Simulation summary

- gallium oxide (Ga2O3) in C2/m, #12, β-gallia-type structure, axes b < c < a, β = 104°, in hydrostatic tension: DFT-r2SCAN (remark: past the peak, where the crystal may have given way; past the first instability in r2SCAN) interatomic distance of the most elongated Ga-O neighbor pair at 5% average linear strain 3.006 Å